With r2SCAN, we obtain for the P atom at the [1-100]-axis symmetric tilt grain boundary on the (11-23) plane of hcp Ru (replacing Ru at the most open boundary site, coverage of one solute atom per 0.83 nm²) (remark: this method missed its lab check) an E_seg vs. substitutional solute in bulk Ru (E_seg < 0: segregation favored) of -0.97 eV.